r²SCAN with independent particles and HSE06's gap, at long wavelengths predicts that LiCaAl3N4 [I41/a, No. 88] has a zero-frequency birefringence at the independent-particle level of 0.045 and a zero-frequency IPA refractive index n(0) of 2.08.

r²SCAN with independent particles and HSE06's gap, at long wavelengths predicts that NaSr2ReO6 [I4/m, No. 87] has a zero-frequency birefringence at the independent-particle level of 0.006 and a zero-frequency IPA refractive index n(0) of 2.13.

r²SCAN+rVV10 with independent particles and HSE06's gap, at long wavelengths predicts that CsBr4Cl [P21/m, No. 11] has a zero-frequency birefringence at the independent-particle level of 0.714 and a zero-frequency IPA refractive index n(0) of 2.10.

r²SCAN+rVV10 with independent particles and HSE06's gap, at long wavelengths predicts that Zn2SbBF4 [P212121] has a zero-frequency birefringence at the independent-particle level of 0.129 and a zero-frequency IPA refractive index n(0) of 2.04.

r²SCAN with independent particles and G0W0's gap, at long wavelengths predicts that Ba3Si2O4Te3 [R3m] has a zero-frequency birefringence at the independent-particle level of 0.081 and a zero-frequency IPA refractive index n(0) of 2.07.

r²SCAN with independent particles and r²SCAN's gap, at long wavelengths predicts that CsGa3 [I-4m2, No. 119] has a zero-frequency birefringence at the independent-particle level of 0.858 and a zero-frequency IPA refractive index n(0) of 5.40.

r²SCAN with independent particles and HSE06's gap, at long wavelengths predicts that SrMg2N2 [P-3m1, No. 164] has a zero-frequency birefringence at the independent-particle level of 0.075 and a zero-frequency IPA refractive index n(0) of 2.24.

r²SCAN+rVV10 with independent particles and HSE06's gap, at long wavelengths predicts that BaHgS2 [R-3m, No. 166] has a zero-frequency birefringence at the independent-particle level of 0.432 and a zero-frequency IPA refractive index n(0) of 1.98.

r²SCAN+rVV10 with independent particles and G0W0's gap, at long wavelengths predicts that BaNb2Te4 [Pmm2, No. 25] has a zero-frequency birefringence at the independent-particle level of 0.753 and a zero-frequency IPA refractive index n(0) of 3.80.

r²SCAN+rVV10 with independent particles and HSE06's gap, at long wavelengths predicts that fluorite CdF2 [Fm-3m] has a zero-frequency birefringence at the independent-particle level of 0.000 and a zero-frequency IPA refractive index n(0) of 1.59. Experiment gives it a refractive index of 1.56 (C1 (fluorite), at 589 nm).

r²SCAN with independent particles and HSE06's gap, at long wavelengths predicts that InSn2F5 [P-1, No. 2] has a zero-frequency birefringence at the independent-particle level of 0.113 and a zero-frequency IPA refractive index n(0) of 1.89.

r²SCAN+rVV10 with independent particles and HSE06's gap, at long wavelengths gives β-Li3TaO4 a zero-frequency birefringence at the independent-particle level of 0.034 and a zero-frequency IPA refractive index n(0) of 1.91.

r²SCAN+rVV10 with independent particles and HSE06's gap, at long wavelengths gives Na2SnO2 [Pbca] a zero-frequency birefringence at the independent-particle level of 0.211 and a zero-frequency IPA refractive index n(0) of 2.07.

r²SCAN with independent particles and HSE06's gap, at long wavelengths predicts that CaAsS3 [P21/c, No. 14] has a zero-frequency birefringence at the independent-particle level of 0.059 and a zero-frequency IPA refractive index n(0) of 2.39.

r²SCAN+rVV10 with independent particles and HSE06's gap, at long wavelengths predicts that GaO [P63/mmc, No. 194] has a zero-frequency birefringence at the independent-particle level of 0.015 and a zero-frequency IPA refractive index n(0) of 2.19.

r²SCAN with independent particles and HSE06's gap, at long wavelengths gives CdSiSe2S [C2/m, No. 12] a zero-frequency birefringence at the independent-particle level of 0.087 and a zero-frequency IPA refractive index n(0) of 2.33.

r²SCAN with independent particles and r²SCAN's gap, at long wavelengths predicts that MgNiP2 [P21/c, No. 14] has a zero-frequency birefringence at the independent-particle level of 1.933 and a zero-frequency IPA refractive index n(0) of 4.46.

r²SCAN+rVV10 with independent particles and G0W0's gap, at long wavelengths gives GeTe [Pnma, No. 62] a zero-frequency birefringence at the independent-particle level of 0.708 and a zero-frequency IPA refractive index n(0) of 4.08. In experiments on GeTe (R3m), the refractive index is 6.

r²SCAN+rVV10 with independent particles and HSE06's gap, at long wavelengths gives Cs2BaO2 [Pbcn] a zero-frequency birefringence at the independent-particle level of 0.017 and a zero-frequency IPA refractive index n(0) of 1.91.

r²SCAN with independent particles and HSE06's gap, at long wavelengths predicts that RbBr3 [Pnnm, No. 58] has a zero-frequency birefringence at the independent-particle level of 0.555 and a zero-frequency IPA refractive index n(0) of 1.95.

r²SCAN+rVV10 with independent particles and HSE06's gap, at long wavelengths predicts that tetragonal BaO2 has a zero-frequency birefringence at the independent-particle level of 0.141 and a zero-frequency IPA refractive index n(0) of 1.82. Experiment gives it a refractive index of 1.85 (at 589 nm, greatest principal value).

r²SCAN+rVV10 with independent particles and HSE06's gap, at long wavelengths predicts that RbNaO [P4/nmm, No. 129] has a zero-frequency birefringence at the independent-particle level of 0.024 and a zero-frequency IPA refractive index n(0) of 1.74.

r²SCAN+rVV10 with independent particles and HSE06's gap, at long wavelengths gives NbOBrCl [C2, No. 5] a zero-frequency birefringence at the independent-particle level of 0.462 and a zero-frequency IPA refractive index n(0) of 2.33.

r²SCAN with independent particles and HSE06's gap, at long wavelengths gives Mo2Sb3BO12 [C2/c, No. 15] a zero-frequency birefringence at the independent-particle level of 0.169 and a zero-frequency IPA refractive index n(0) of 2.28.

r²SCAN+rVV10 with independent particles and HSE06's gap, at long wavelengths predicts that TaNbO2Cl4 [C2, No. 5] has a zero-frequency birefringence at the independent-particle level of 0.439 and a zero-frequency IPA refractive index n(0) of 2.25.

r²SCAN+rVV10 with independent particles and r²SCAN+rVV10's gap, at long wavelengths gives Li4CdN2 [R3m, No. 160] a zero-frequency birefringence at the independent-particle level of 0.678 and a zero-frequency IPA refractive index n(0) of 2.69.

r²SCAN with independent particles and r²SCAN's gap, at long wavelengths predicts that ScNiP [F-43m, No. 216] has a zero-frequency birefringence at the independent-particle level of 0.000 and a zero-frequency IPA refractive index n(0) of 3.93.

r²SCAN+rVV10 with independent particles and HSE06's gap, at long wavelengths gives rutile SnO2 a zero-frequency birefringence at the independent-particle level of 0.079 and a zero-frequency IPA refractive index n(0) of 1.93. When it is measured, the size of the birefringence is 0.096 (cassiterite, at 589 nm, mean value, natural mineral) and the refractive index is 1.996 (tetragonal, at 589 nm).

r²SCAN+rVV10 with independent particles and HSE06's gap, at long wavelengths gives Si10N13 [P-6, No. 174] a zero-frequency birefringence at the independent-particle level of 0.007 and a zero-frequency IPA refractive index n(0) of 2.01.

r²SCAN+rVV10 with independent particles and HSE06's gap, at long wavelengths predicts that KAuS2 [P4/mbm] has a zero-frequency birefringence at the independent-particle level of 0.660 and a zero-frequency IPA refractive index n(0) of 2.54.

r²SCAN with independent particles and HSE06's gap, at long wavelengths gives Rb6Hg3Ge4O12 [P1, No. 1] a zero-frequency birefringence at the independent-particle level of 0.141 and a zero-frequency IPA refractive index n(0) of 1.86.

r²SCAN+rVV10 with independent particles and HSE06's gap, at long wavelengths gives ordered InSe0.75S0.25 [R3m, No. 160] a zero-frequency birefringence at the independent-particle level of 0.170 and a zero-frequency IPA refractive index n(0) of 2.71.